At the optB88-vdW level, the point defect As_Se in MgSe in P4_2/mnm (1 in 16) (remark: doubtful: it includes the strain energy of another functional's geometry) shows a substitution energy of 2.82 eV.
At the DFT (PBEsol) level, the point defect Hg_In in In2Hf in P4/mmm (1 in 16) shows a substitution energy of 0.16 eV.
At the DFT (PBEsol) level, potassium-site rubidium in cesium potassium antimonide CsKSb3 in Fmmm (substitution level 1/6) shows a substitution energy of -0.02 eV.
At the BEEF-vdW level, the point defect Pb_Ir in Ir2LaB2N in I4/mmm (1 in 10) shows a substitution energy of 4.59 eV.